Computed values

[r2SCAN+rVV10] GaMe3 adsorbed on amorphous HfO2 with 6.7 F per nm², associative (non-dissociative) adsorption at 0.84 nm⁻² (remark: one small patch, and a learned potential made the glass; the surface is metastable, as it has a lower form): shortest C-Hf bond length between adsorbate and surface = 2.73 angstrom, shortest Ga-O bond length between adsorbate and surface = 2.12 angstrom, largest change in Ga-C bond length on adsorption = 0.079 angstrom